Computed values

Calculations on an In atom (neighbours O at 2.07, 2.15, 2.16, 2.24 and 2.38 Å; nearest metal Zn at 3.00 Å; 4.3 Å from the defect) at an O vacancy (charge +1; the missing O was bonded to 3 In and 1 Zn; nearest metals In at 2.1 Å, Zn at 2.2 Å, In at 2.6 Å, In at 3.1 Å and In at 3.3 Å) in amorphous InGaZnO₄ generated with a cooling rate of 3 K/ps with LAK on r2SCAN geometries (remark: not checked against measurements; a learned potential made the glass; it may ionize in a larger cell; the isotropic part lacks core polarization; this form is never the stable one in HSE06) yield a Fermi contact term for ¹¹⁵In of 213 MHz, a ¹¹⁵In hyperfine coupling tensor principal component (smallest in magnitude) of 212 MHz, a principal hyperfine parameter A_ii of ¹¹⁵In (second largest in magnitude) of 213 MHz and a ¹¹⁵In hyperfine interaction along the principal axis of strongest coupling of 215 MHz.